Within DFT (r2SCAN), gamma-Ag10Te4Br3 (remark: without LO-TO splitting) is found to have a highest optical phonon frequency at Γ of 178 1/cm.
ScCoB2 in Pnma was studied in DFT (r2SCAN), where its shear modulus of elasticity equals 137.6 GPa and its Young's modulus E equals 336 GPa.
NdAgSb2 in P4/nmm was studied in r2SCAN+rVV10 (remark: 4f moments left out), where its net magnetic moment μ equals 0.00 μ_B/atom.
Within r2SCAN+rVV10, with polar phonons by Feynman's polaron, BiI3 in #167 is found to have a large-polaron mass m_pol (electrons) of 0.516 m_e and a large-polaron mass m_pol (holes) of 0.422 m_e.
Li2HfAs2 in P-3m1 was studied in DFT (r2SCAN), where its E_form equals -0.99 eV per atom.
Hf2Nb3 in #166 was studied in DFT-PBE, where its calculated band gap equals 0.00 eV.
BaBiSb2 in P4/mmm was studied in r2SCAN+rVV10, where its width of the photon-energy interval showing hyperbolic behaviour equals 0.00 eV, its chroma C* equals 7, its L* equals 89, its redness (a*) equals 2, its CIELAB b* equals 7 and its minimum plasma energy over polarizations equals 6.20 eV.
Within r2SCAN+rVV10, BaSr2Ge2N2 in #11 is found to have a volume per atom of 23.3 Å³ per atom.